- amorphous In2O3, In atom (neighbours O at 2.06, 2.08, 2.09, 2.20 and 2.29 Å; nearest metal In at 3.00 Å; 2.47 Å from the defect) at an O vacancy (charge +2; the missing O was bonded to 4 In; nearest metals In at 2.5 Å, In at 2.5 Å, In at 2.5 Å, In at 2.7 Å and In at 3.5 Å): HSE06 ΔSCF on r2SCAN geometries (remark: not checked against measurements; a learned potential made the glass; without the cell's charged background, about 0.2 eV higher per unit of positive charge) In 3d core-level binding energy shift relative to the In average in the defect-free film 0.09 eV
- NbAl3 (I4/mmm), S trapped at a vacancy of Nb: PBEsol on rescaled r2SCAN geometries (remark: not checked against measurements) base-10 logarithm of the number of vacancies per host atom needed to bind half of the sulfur atoms at 100 °C -55.2, base-10 logarithm of the number of vacancies per host atom needed to bind half of the sulfur atoms at 400 °C -31.0, base-10 logarithm of the number of vacancies per host atom needed to bind half of the sulfur atoms at 800 °C -19.7